SnSi7 (Amm2) (+1.5% uniaxial strain along [001]) was studied in DFT (PBEsol), where its lowest optical phonon frequency at Γ (imaginary shown as negative) equals 56.47 cm-1, its direction-averaged lattice contribution to the thermal conductivity at 300 K equals 38.28 W/m·K and its Tr(κL)/3 at 300 K with zero isotopic mass variance equals 41.70 W/m·K.